When WTiNb2C4 (space group Pmm2, no. 25) is calculated with SevenNet-0 (machine-learned potential) (remark: without LO-TO splitting), the maximum zone-center phonon frequency (no LO-TO splitting) is 638 cm-1.

We ran BEEF-vdW on ScNb2Si (space group P4/mmm, no. 123) and found that its wavenumber of the lowest-lying optical phonon at the Brillouin zone centre (negative if imaginary) is 131.3 cm-1.

We ran SevenNet-0 (machine-learned potential) on BaRh2Mg3 (space group P6/mmm) (remark: doubtful: it relaxed to a cell whose proportions differ from the given one's by over 8%) and found that its elastic stiffness c44 is 40.98 GPa, its Poisson's ratio νH in the Hill approximation is 0.329, its longitudinal wave speed cL in a polycrystal is 4.325 km/s, its transverse elastic wave velocity in the polycrystal is 2.185 km/s and its θD from elastic constants is 258.7 K.

When RbAgC2 (space group P4/mmm, no. 123) is calculated with DFT (PBEsol), the static dielectric constant ε0 is 6.1.

When ordered Hg0.5Zn0.5Se (space group Pmc2_1, no. 26) is calculated with mBJ, the electron effective mass m* is 0.12 m0.

When LaYMn2Ru2P4 (space group C222, no. 21) is calculated with DFT (PBEsol), the volume is 15.3 Å^3/atom.

When WAl (space group P63/mmc) (on the lattice of TaAl) is calculated with DFT (PBEsol), the ρ0λ within the basal plane is 8.249 10⁻¹⁶ Ω m² and the c-axis resistivity–mean free path product is 7.379 10⁻¹⁶ Ω m².

We ran DFT (PBEsol) on Sr2Cr3As2O2 (space group I-4m2, no. 119) (at 12 GPa) and found that its wavenumber of the lowest-lying optical phonon at the Brillouin zone centre (negative if imaginary) is 78.44 cm-1.

We ran OFR2 on BaCu4As2 (space group Cmmm, no. 65) and found that its theoretical bandgap energy is 0.00 eV.

When LiTe2S (space group Cm, no. 8) is calculated with HSE06 hybrid DFT, the theoretical bandgap energy is 0.00 eV.

When CaLi2AlS4 (space group I-42m, no. 121) is calculated with v2-sregTM, the theoretical bandgap energy is 0.00 eV.

We ran r2SCAN+D3(BJ) on SrAuBi (space group I4_1md, no. 109) and found that its formation energy per atom is -0.75 eV/atom.

When Be2PN3 (space group Cmc21) is calculated with WC, the theoretical bandgap energy is 4.84 eV.

We ran MACE-MPA-0 (machine-learned potential) on ScZrRuCu (space group F-43m, no. 216) (remark: without LO-TO splitting) and found that its maximum zone-center phonon frequency (no LO-TO splitting) is 216 cm-1.

We ran BLYP on Ir2CdAl (space group P4/mmm, no. 123) and found that its density of states within about 0.2 eV of the Fermi energy is 0.452 states/eV per atom and its average band velocity magnitude at EF is 5.930 10⁵ m/s.

We ran HSE06 hybrid DFT on B2PSb (space group C2/m, no. 12) (remark: without LO-TO splitting) and found that its maximum zone-center phonon frequency (no LO-TO splitting) is 471 cm-1.

When Zr3S4Se2 (space group C2/m, no. 12) is calculated with r2SCAN+D3(BJ), the formation energy per atom is -1.78 eV/atom.

When ordered GaSb0.2As0.8 (space group I-4, no. 82) is calculated with HSE06 hybrid DFT, the density ρ is 5.317 g cm⁻³, the mean nearest-neighbor separation is 2.480 Å, the unit cell dimension a is 9.126 Å, the lattice parameter c is 5.775 Å and the average distance from the Sb site to its 4 nearest neighbors is 2.623 Å.

We ran HSEsol on Ti4N3 (space group Cmmm, no. 65) (-2.25% [010] uniaxial strain) and found that its density of states within about 0.2 eV of the Fermi energy is 0.360 states/eV per atom, its energy relative to the unstrained structure is 5.660 meV per atom and its σ_uniaxial (tensile > 0) is -8.024 GPa.

When NiS6F2 (space group C2/m, no. 12) is calculated with HSE06 hybrid DFT, the theoretical bandgap energy is 2.58 eV.

When Co3Al2Ga (space group P-3m1, no. 164) is calculated with PBEsol+DMFT, the theoretical bandgap energy is 0.00 eV.

When Nb3Pd (space group Pm-3n, no. 223) is calculated with optPBE-vdW, the density of states within about 0.2 eV of the Fermi energy is 1.219 states/eV per atom, the VRH shear modulus G is 67.41 GPa, the Hill Young's modulus EH is 180.2 GPa, the elastic stiffness c11 is 335.1 GPa, the elastic stiffness c12 is 107.8 GPa and the elastic stiffness c44 is 46.84 GPa.

We ran PET-MAD-S 1.6 (machine-learned potential) on Ca2AgAs (space group Fm-3m, no. 225) and found that its bulk elastic modulus is 44 GPa.

We ran DFT (PBEsol) on Al6WO12 (space group R-3) and found that its volume is 9.1 Å^3/atom.

When ordered Cd0.25Hg0.25Zn0.5Te (space group I-4, no. 82) is calculated with HSE06 hybrid DFT, the theoretical smallest valence-to-conduction band gap at the same k-point is 1.331 eV.

When α-carbon tetrafluoride is calculated with BEEF-vdW, the wavenumber of the lowest-lying optical phonon at the Brillouin zone centre (negative if imaginary) is 43.11 cm-1.

When CsMg2Cd2Bi3 (space group P4mm, no. 99) is calculated with AK13, the theoretical smallest valence-to-conduction band gap at the same k-point is 0.336 eV.

We ran r2SCAN meta-GGA on ordered Ta0.5Nb1.5Ni (space group Amm2, no. 38) ((100) plane strained biaxially by -1.6%) and found that its longest Ni–neighbour distance in the first coordination sphere is 2.795 Å and its lattice strain Δd/d0 of the (100) planes is 2.569 %.

We ran DFT (PBEsol) on aluminium vanadate (AlVO4) (space group F-43m, no. 216) (at 6 GPa) and found that its wavenumber of the lowest-lying optical phonon at the Brillouin zone centre (negative if imaginary) is -135.3 cm-1.

Measurements on unstrained TiO2 (anatase, I41/amd) find a smallest direct gap of 3.5 eV. When titanium dioxide(B) (+0.5% [010] uniaxial strain) is calculated with DFT (PBEsol), the theoretical smallest valence-to-conduction band gap at the same k-point is 2.983 eV.

When VTiCN (space group P4/nmm, no. 129) is calculated with DFT-LDA, the density of states within about 0.2 eV of the Fermi energy is 0.516 states/eV per atom.

When SrZnSn (space group P6_3/mmc, no. 194) is calculated with PET-OMat-S (machine-learned potential), the volume is 28.5 Å^3/atom.